DFT results

With GGA-PBEsol, we obtain for a (010) slab of cerussite (PbCO₃) (slab thickness = 10.5 Å) (remark: doubtful: it includes the strain energy of another functional's geometry) a γ_surf of 0.3 J m⁻².
With revPBE, we obtain for Ga₆IrCo [Pmn2₁] an E_f of -0.3 eV atom⁻¹.
With r²SCAN+D3(BJ), we obtain for a sheet of MoSeTe [Pmn21] (1 layer) a cleavage energy of 0.4 J m⁻².
With SevenNet-0+D3(BJ) (machine-learned potential), we obtain for an As_O center (next to 6 Mg) in ordered Mg₀.₇₅Cd₀.₁₂₅Zn₀.₁₂₅O [P4/mmm] (1 in every 16 substituted) a substitution energy E_sub of 7.2 eV.
With r²SCAN, we obtain for Na substituting for Li in Li6MgCl8 [I4/mmm] (1 in 12) a theoretical maximum bandgap in the neighbourhood of the Fermi energy of 6.941 eV and a theoretical E_LUMO − E_HOMO of 6.941 eV.
With GGA-PBE, we obtain for ordered BaZr₀.₂₅Ti₀.₇₅O₃ [Im3̄m] (remark: doubtful: it includes the strain energy of another functional's geometry) a ΔH_mix relative to BaTiO₃ (Pm3̄m) and BaZrO₃ (Pm3̄m) of 5.383 meV atom⁻¹.
Experimentally, SnSrO3 (orthorhombic, Pnma) has a density of 6.56 g/cm³ (powder, X-ray density). With GGA-PBE, we obtain for cubic SnSrO₃ a cell length a of 4.102 Å, a crystal density of 6.119 g/cm3, a mean nearest-neighbour (NN) spacing of 2.221 Å and an average distance from Sr to its 12 nearest neighbors of 2.901 Å.
With r²SCAN, we obtain for a Vac_Sb× center in a sheet of BiSbS₃ (20 atoms per supercell) a total spin magnetic moment of the cell of 1 μB and a maximum local spin moment of 0.162 μB.
With GGA-PBE, we obtain for a Hg_Al center in AlB₂P₃ [Cmc2₁] (1 in every 12 substituted) a cell length a of 10.31 Å, a lattice parameter b of 5.970 Å, a c of 5.628 Å, an average nearest-neighbor distance at the 4-coordinate dopant site of 2.472 Å and a change in cell volume per atom of 0.402 %.
Calculations on a Vac_Hf× center in ZrHfN [Pmn2₁] (24 atoms per supercell) with AM05 yield a mean density of states in a window of roughly ±0.4 eV centred on E_F of 0.578 states/eV per atom.
As measured, PbS (Fm-3m) has an ionisation energy of 5 eV (photoemission threshold). With GGA-PBEsol, we obtain for a (110) slab of galena (PbS) [Fm3̄m] (slab thickness = 18.8 Å) an ionization potential (IP) of 4.3 eV.
With r²SCAN, we obtain for a (001) slab of B1 AgCl (slab thickness = 11.2 Å) (remark: doubtful: it includes the strain energy of another functional's geometry) a γ_surf of 0.2 J m⁻².